adsorption of NO on Ta-terminated θ-TaN(0001) (bare), intact molecule, surface coverage 1.12 nm^-2
functional: rev-vdW-DF2
remark: the surface is metastable, as it has a lower form; at best metastable, as a reacted form is lower in r2SCAN+rVV10
shortest bond from adsorbate N to surface Ta: 2.00 Å